Simulation summary

Within an optimally tuned hybrid with spin-orbit coupling, CsYS₄ in P4/nbm is found to have a theoretical bandgap energy of 2.6 eV.